{"formula": "Sn2Zr3", "sg": "P4/mbm", "xc": "r²SCAN", "partial DOS of Zr 4d states at E_F per eV and Zr atom": 1.11, "partial DOS of Sn 5s states at E_F per eV and Sn atom": 0.008, "partial DOS of Sn 5p states at E_F per eV and Sn atom": 0.14}
{"formula": "GaIn2Ag", "sg": "P4/mmm", "xc": "r²SCAN", "color coordinate L*": 95, "a* value": 0.00, "b*": -1, "chroma C*": 1}
{"formula": "IrRh2Li3O6", "sg": "C2/m", "xc": "r²SCAN", "SOC-corrected cohesive energy [eV/atom]": 4.58}
{"formula": "Re2NiRa4O12", "sg": "R-3m", "xc": "r²SCAN+U", "magnitude of m_s(Ni) with SOC [μB]": 1.74, "total m_s (with SOC) [μB per formula unit]": 2.00}